First-principles data

CoSi (P213), bound He–vacancy pair, with the vacancy on the Co site,, He next to 7 Si and 6 Co
functional: r2SCAN
closest He-Si contact: 2.29 Å
closest He-Co contact: 2.63 Å
off-center displacement of He from the vacancy at the nearest ideal Co site: 0.06 Å